Computed values

## atomic H adsorbed on Co/Si-terminated CoSi(100) precovered with 17.9 H per nm², cell cross-section 1.17 nm^2
rev-vdW-DF2 results
minimum adsorbate–surface H–Co distance: 1.55 Å
minimum adsorbate–surface H–Si distance: 1.82 Å